Task: estimate the r2SCAN result for a Zn atom (bonded to 4 O; 3.52 Å from the defect) at an O vacancy holding one H (charge +1; as H on metal; the missing O was bonded to 2 In, 1 Ga and 1 Zn; nearest metals Ga at 2.0 Å, In at 2.0 Å, In at 2.5 Å, Zn at 2.8 Å and Zn at 3.5 Å) in a-InGaZnO₄ at a low density of 4.75 g/cm³ (remark: not checked against measurements; a learned potential made the glass; without the cell's charged background, about 0.2 eV higher per unit of positive charge; with the core hole its sign may differ).
Answer: initial-state Zn 1s core-level binding energy shift relative to the Zn average in the defect-free film 0.47 eV and initial-state Zn 1s core-level binding energy shift relative to the same atom in the defect-free structure 0.06 eV